Calculated properties

r2SCAN+rVV10 gives KSbSeS in C2 a VB1–VB2 splitting of 0.46 eV.
r2SCAN+rVV10 predicts that KBiHgS3 in P21/m has a VB1–VB2 splitting of 0.00 eV.
DFT-r2SCAN gives CsTc(O2)2NCl in P212121 a VB1–VB2 splitting of 0.00 eV.
DFT-r2SCAN gives Nd3Sb5O12 in I-43m a VB1–VB2 splitting of 0.00 eV.
r2SCAN+rVV10 predicts that Cs3InSe3 in C2/m has a VB1–VB2 splitting of 0.00 eV.
r2SCAN+rVV10 gives NH4OCN in P4/nmm a VB1–VB2 splitting of 0.00 eV.
DFT-r2SCAN predicts that Sr3GaN3 in R3m has a VB1–VB2 splitting of 0.00 eV.
DFT-r2SCAN gives Li2CaNb2O7 in Imm2 a VB1–VB2 splitting of 0.03 eV.
r2SCAN+rVV10 gives TlGeIBr2 in Cm a VB1–VB2 splitting of 1.80 eV.
DFT-r2SCAN gives Cs2LiH3 in Cmcm a VB1–VB2 splitting of 0.00 eV.
r2SCAN+rVV10 predicts that Ca2AcPaSb4 in P2/m has a VB1–VB2 splitting of 0.13 eV.
DFT-r2SCAN predicts that Rb4B9S9 in P-1 has a VB1–VB2 splitting of 0.00 eV.
r2SCAN+rVV10 predicts that C12H13Br2N3Pd in P-1 has a VB1–VB2 splitting of 0.00 eV.
r2SCAN+rVV10 predicts that La2YAuTe5 in Cmc21 has a VB1–VB2 splitting of 0.49 eV.
DFT-r2SCAN gives Al2CO in R-3m a VB1–VB2 splitting of 0.00 eV.
r2SCAN+rVV10 predicts that C5H4O4N2 in P21 has a VB1–VB2 splitting of 0.03 eV.
r2SCAN+rVV10 gives AuAlTe2 in P42/m a VB1–VB2 splitting of 0.42 eV.
DFT-r2SCAN gives α-quartz-type GaAsO4 in P3121 a VB1–VB2 splitting of 0.00 eV.
DFT-r2SCAN predicts that LaMoN3 in R3c has a VB1–VB2 splitting of 0.58 eV.
r2SCAN+rVV10 gives SrAu2Te2 in I41/amd a VB1–VB2 splitting of 0.00 eV.
r2SCAN+rVV10 predicts that Ag2WS4 in P-42m has a VB1–VB2 splitting of 0.57 eV.
r2SCAN+rVV10 predicts that ordered KSe0.5S2.5 in P1 has a VB1–VB2 splitting of 0.14 eV.
r2SCAN+rVV10 gives TlScSnCl6 in P312 a VB1–VB2 splitting of 0.72 eV.
r2SCAN+rVV10 predicts that C16H22N10O10 in P-1 has a VB1–VB2 splitting of 0.00 eV.
DFT-r2SCAN predicts that K2TiF8 in C2/m has a VB1–VB2 splitting of 0.01 eV.
r2SCAN+rVV10 gives C13H11Cl2N3O3 in P21 a VB1–VB2 splitting of 0.00 eV.
DFT-r2SCAN predicts that RbSmMo2O8 in Pbcn has a VB1–VB2 splitting of 0.00 eV.
r2SCAN+rVV10 gives C13H13N3OS in P21 a VB1–VB2 splitting of 0.00 eV.
r2SCAN+rVV10 gives FrCuMgSe2 in Cmme a VB1–VB2 splitting of 0.11 eV.
r2SCAN+rVV10 predicts that BaSnS3 in Pnma has a VB1–VB2 splitting of 0.00 eV.
r2SCAN+rVV10 gives NaBaBi in P-62m a VB1–VB2 splitting of 0.16 eV.
DFT-r2SCAN predicts that RbLiGeF6 in P312 has a VB1–VB2 splitting of 0.00 eV.